First-principles data

bixbyite In2O3 (Ia-3), Ga on In's site, S6-symmetric In site, charge +2
functional: DFT (PBEsol)
remark: rough, as an atom is too loosely held to be harmonic
stretching force constant between Ga and O (the 2 nearest O): 9.2 eV/Å²
stretching force constant between Ga and O (the 3rd nearest O): 10.5 eV/Å²
stretching force constant between Ga and O (the 4th nearest O): 0.8 eV/Å²
stretching force constant between Ga and O (the 5th nearest O): 0.2 eV/Å²
stretching force constant between Ga and O (the 6th nearest O): 0.8 eV/Å²